Simulation summary

Within DFT (r2SCAN), the (01-12) surface of Ba₃O₉W₂ (R-3c) (O-terminated, with BaO beneath, from the bulk band edges) is found to have an electron affinity of 2.40 eV. The (001) surface of Ca3GeO (Pnma) (ending in 2 Ca over Ca, from the bulk band edges) was studied in DFT (r2SCAN) (remark: The ionisation energy lies outside the usual range, so it may be wrong), where its electron affinity equals 1.34 eV. The (0001) surface of CaIr₂P₂ (P3₂21) (P-terminated, with CaIr beneath, from the bulk band edges) was studied in DFT (r2SCAN), where its electron affinity equals 3.65 eV. Within r2SCAN+U, the (01-1) surface of MgO₁₀V₄ (P-1) (VO-terminated, with O beneath, from the bulk band edges) is found to have an electron affinity of 5.54 eV. Within hybrid DFT (HSE06), the (11-20) surface of AlAsSeZn (R3m) (AlAsSeZn-terminated, with AlAsSeZn beneath, from the bulk band edges) is found to have an electron affinity of 3.53 eV. The (111) surface of Ba₂CaO₆Pd₃ (Fmmm) (O-terminated, with CaPdO beneath, from the bulk band edges) was studied in hybrid DFT (HSE06), where its electron affinity equals 2.30 eV. The (100) surface of RbCrV2O7 (P2/c) (ending in half a plane of Rb over O, from the bulk band edges) was studied in hybrid DFT (HSE06), where its electron affinity equals 1.70 eV. Within hybrid DFT (HSE06), the (010) surface of O₉Sc₂V₄ (P2/c) (terminated by 3 O, with 4 O beneath, from the bulk band edges) is found to have an electron affinity of 3.77 eV. The (100) surface of Y4C3 (I-43d) (ending in half a plane of C over 2 Y, from the bulk band edges) was studied in DFT (r2SCAN), where its electron affinity equals 2.40 eV. Within hybrid DFT (HSE06), the (110) surface of Cu2In2Se3S (C2) (ending in Cu over Se, from the bulk band edges) is found to have an electron affinity of 4.69 eV. Within DFT (r2SCAN), the (100) surface of Cd3ZnO4 (Pmn21) (ending in CdZnO2 over O, from the bulk band edges) is found to have an electron affinity of 5.90 eV. The (11-1) surface of C₄Cs₄N₄Re₆S₉ (P-1) (terminated by 2 N (out of CsN₂S₂), with Cs (out of Cs₂S₂), 2 C, CsS₂ (out of Cs₂S₂), 2 S, 2 Re, CsS₂ (out of CsN₂S₂) and CsN₂S₂ beneath, from the bulk band edges) was studied in hybrid DFT (HSE06), where its electron affinity equals 3.15 eV. The (01-12) surface of Ba₃O₉Ta₂V (P-3m1) (terminated by half a plane of O, with BaTaO beneath, from the bulk band edges) was studied in hybrid DFT (HSE06), where its electron affinity equals 1.39 eV. The (110) surface of Ag₂Se₄Sn₃ (C2/m) (terminated by half a plane of Sn, with Se beneath, from the bulk band edges) was studied in hybrid DFT (HSE06), where its electron affinity equals 4.47 eV. Within hybrid DFT (HSE06), the (110) surface of AgCd2GaSe4 (I-42m) (ending in AgGaSe2 over Se, from the bulk band edges) is found to have an electron affinity of 4.68 eV. Within hybrid DFT (HSE06), the (0001) surface of As₂CaGa₂ (P6₃/mmc) (Ga-terminated, with As beneath, from the bulk band edges) is found to have an electron affinity of 3.63 eV. Within DFT (r2SCAN), the (110) surface of NdO₈RbW₂ (C2/c) (O-terminated, with 2 O beneath, from the bulk band edges) (remark: 4f levels left out) is found to have an electron affinity of 3.30 eV. Within DFT (r2SCAN), the (001) surface of Pr3NS3 (Pnma) (ending in S over S, Pr, Pr, Pr, NS, NS, Pr, Pr, Pr, S, S, S, S and 2 Pr, from the bulk band edges) (remark: 4f levels left out) is found to have an electron affinity of 4.11 eV. The (110) surface of CuGaTe₄Zn₂ (I-42m) (Zn₂Te₂-terminated, with CuGaTe₂ beneath, from the bulk band edges) was studied in hybrid DFT (HSE06), where its electron affinity equals 3.62 eV. The (10-11) surface of ordered Ga₀.₅Al₀.₅BO₃ (R-3) (terminated by half a plane of Ga, with O beneath, from the bulk band edges) was studied in DFT (r2SCAN), where its electron affinity equals 3.31 eV. The (10-1) surface of CoMg₅O₆ (C2/m) (CoMg5O6-terminated, with CoMg5O6 beneath, from the bulk band edges) was studied in r2SCAN+U, where its electron affinity equals 1.25 eV. Within r2SCAN+U, the (0001) surface of BaFe₄O₇ (P6₃/m) (Fe-terminated, with 3 O beneath, from the bulk band edges) is found to have an electron affinity of 2.72 eV. Within DFT (r2SCAN), the (11-20) surface of MnSe (P63mc) (ending in MnSe over MnSe, from the bulk band edges) is found to have an electron affinity of 3.63 eV. The (103) surface of La2Mn2O3Se2 (I4/mmm) (ending in MnO over Se, from the bulk band edges) was studied in DFT (r2SCAN), where its electron affinity equals 2.61 eV.